Simulation summary

aqueous-phase first transition state for Si-N bond cleavage of Si(CH3)(OH)2-NHSiH3, a SiCN cluster model, by OH⁻ in the presence of N(CH3)4⁺, 3 further explicit waters, etchant at 1 mol/L, its parts already together, associative path; at this point: Si-O forms and H transfer | B3LYP-D4/C-PCM | Si–N(leaving group) distance 1.730 angstrom | imaginary-mode frequency ν_i (magnitude) 142 cm-1 | length of the partially formed Si-O bond 2.428 angstrom | angle of the bond being formed to the leaving-group bond 80 deg
first intermediate along the reaction coordinate for breaking the Si-N bond of Si(NH2)2F-N(SiH3)2 (a cluster representing silicon nitride) with H2PO4⁻ in aqueous medium, 3 further explicit waters, etchant at 1 mol/L, associative path; at this point: adduct | B3LYP-D4/C-PCM | Si–N(leaving group) distance 1.747 angstrom | Si–O bond distance (new bond) 1.764 angstrom | angle of the new bond relative to the bond to the leaving group 91 deg
fourth intermediate in the aqueous cleavage of the Si-N bond of Si(NHSiH3)(NH2)2-NH2 (a cluster model of silicon nitride) by HF with H3PO4, 3 further explicit waters, etchant at 1 mol/L, its parts already together, associative path; at this point: adduct | B3LYP-D4/C-PCM | Si–N(leaving group) distance 1.862 angstrom | Si–F bond distance (new bond) 1.719 angstrom | angle of the new bond relative to the bond to the leaving group 88 deg
the first transition state in the aqueous cleavage of the Si-N bond of Si(OH)3-NHSiH3 (a cluster model of silicon nitride) by acid hydrolysis with H3O⁺, 2 further explicit waters, etchant at 1 mol/L, associative path; at this point: Si-O forms | B3LYP-D4/C-PCM | Si–N(leaving group) distance 1.839 angstrom | imaginary-mode frequency ν_i (magnitude) 67 cm-1 | length of the partially formed Si-O bond 2.821 angstrom | angle of the bond being formed to the leaving-group bond 172 deg
the second transition state in the aqueous cleavage of the Si-N bond of SiF3-NHBH2 (a cluster model of SiBN) by HF2⁻, 3 further explicit waters, etchant at 1 mol/L, associative path; at this point: H transfer | B3LYP-D4/C-PCM | Si–N(leaving group) distance 1.880 angstrom | imaginary-mode frequency ν_i (magnitude) 590 cm-1
second transition state in the aqueous cleavage of the Si-N bond of Si(CH3)2(NH2)-NHSiH3 (a cluster model of SiCN) by F⁻ with NH4⁺, 3 further explicit waters, etchant at 1 mol/L, its parts already together, associative path; at this point: Si-N breaks | B3LYP-D4/C-PCM | Si–N(leaving group) distance 2.470 angstrom | imaginary-mode frequency ν_i (magnitude) 82 cm-1
first intermediate along the pathway for F⁻-induced breaking of the Si-N bond of SiF3-NHCH3 in water, with SiF3-NHCH3 as a SiCN cluster model, 3 further explicit waters, etchant at 1 mol/L, associative path; at this point: adduct | B3LYP-D4/C-PCM | Si–N(leaving group) distance 1.726 angstrom
first intermediate of F⁻ attack on the Si-N bond of the silicon nitride cluster model Si(NH2)2(OH)-NHSiH3 in aqueous solution, 2 further explicit waters, etchant at 1 mol/L, associative path; at this point: adduct | B3LYP-D4/C-PCM | Si–N(leaving group) distance 1.754 angstrom | Si–F bond distance (new bond) 1.785 angstrom | angle of the new bond relative to the bond to the leaving group 87 deg
fourth transition state in the aqueous cleavage of the Si-N bond of SiF3-NHSi(OH)3 (a cluster model of silicon nitride) by F⁻, 3 further explicit waters, etchant at 1 mol/L, associative path; at this point: Si-N breaks | B3LYP-D4/C-PCM | Si–N(leaving group) distance 3.015 angstrom | imaginary-mode frequency ν_i (magnitude) 68 cm-1
the third intermediate in the aqueous cleavage of the Si-N bond of Si(NHSiH3)F2-NHSiH3 (a cluster model of silicon nitride) by water (helped by NH3), 3 further explicit waters, etchant at 1 mol/L, associative path; at this point: adduct | B3LYP-D4/C-PCM | Si–N(leaving group) distance 2.109 angstrom | Si–O bond distance (new bond) 1.607 angstrom | angle of the new bond relative to the bond to the leaving group 89 deg
fourth first-order saddle point for rupture of the Si-N bond of the SiF3-NHSiH3 cluster (a model of silicon nitride) by H3PO4 in aqueous solution, 6 further explicit waters, etchant at 1 mol/L, associative path; at this point: H transfer | B3LYP-D4/C-PCM | Si–N(leaving group) distance 1.964 angstrom | imaginary-mode frequency ν_i (magnitude) 551 cm-1
intermediate in aqueous OH⁻ cleavage of the Si-N bond of SiF3-N(SiH3)2, a Si3N4 cluster model, 2 further explicit waters, etchant at 1 mol/L, associative path; at this point: adduct | B3LYP-D4/C-PCM | Si–N(leaving group) distance 1.753 angstrom | Si–O bond distance (new bond) 1.656 angstrom | angle of the new bond relative to the bond to the leaving group 124 deg